DFT results

Compound	Space group	Functional	Calculated energy gap [eV]
PtAg5 intermetallic	P-62m	HSE	0.0